Simulation summary

AlN, Si_Al-Si_Al complex, charge state 0 by r²SCAN => Bader charge of N (one atom 1.4 Å from the defect's centre) -2.30 e, Bader charge of N (one atom 2.0 Å from the defect's centre) -2.38 e, Bader charge of N (mean over 2 atoms 2.1 Å from the defect's centre) -2.38 e, Bader charge of Al (mean over 2 atoms 2.9 Å from the defect's centre) 2.40 e, Bader charge of N (one atom 3.0 Å from the defect's centre) -2.39 e, Bader charge of N (mean over 2 atoms 3.2 Å from the defect's centre) -2.38 e
a-HfO2 (6.7 F/nm²), N atom (bonded to 3 Si, and to Hf of the surface) of intact adsorbed trisilylamine, adsorption density 0.84 nm⁻² by r2SCAN on r2SCAN+rVV10 geometries (remark: one small patch, and a learned potential made the glass; the surface is metastable, as it has a lower form) => Bader charge of N (ground state) -2.29 e, Bader charge of N (with the core hole, counting its charge) -1.74 e, adsorbate's gain of Bader electrons with the core hole (which overstates the charge transfer) 0.15
beta-Si3N4, Al_Si-Ti_Si complex, charge state -1 by r²SCAN => Bader charge of N (one atom 3.0 Å from the defect's centre) -2.31 e, Bader charge of N (one atom 3.1 Å from the defect's centre) -2.09 e, Bader charge of Si (one atom 3.6 Å from the defect's centre) 3.09 e, Bader charge of Si (mean over 2 atoms 3.9 Å from the defect's centre) 3.08 e, Bader charge of Si (one atom 4.2 Å from the defect's centre) 3.08 e, Bader charge of N (one atom 4.4 Å from the defect's centre) -2.32 e
SiO2(101) (α-cristobalite, 4.9 F nm⁻²), N atom (bonded to 2 C and Hf, and to Si of the surface) of intact adsorbed Hf(NEtMe)4, adsorption density 0.61 nm⁻² by r2SCAN on r2SCAN+rVV10 geometries => Bader charge of N (ground state) -1.44 e, Bader charge of N (with the core hole, counting its charge) -1.29 e, adsorbate's gain of Bader electrons with the core hole (which overstates the charge transfer) 0.16